Calculated properties

formula; symmetry; method; remark; E_f [eV per atom]
ordered W0.5Mo0.5Te2; Cmm2; r²SCAN+rVV10; -; -0.2
Ti2Cr2CN3; R-3m; MACE-MPA-0 (machine-learned potential); -; -1.0
AgBa2B2S6; C2/m; PBEsol; -; -1.0
SnZnCo; Ama2; r²SCAN; doubtful: a missing or small moment may come from starting with too little spin, or none; 0.1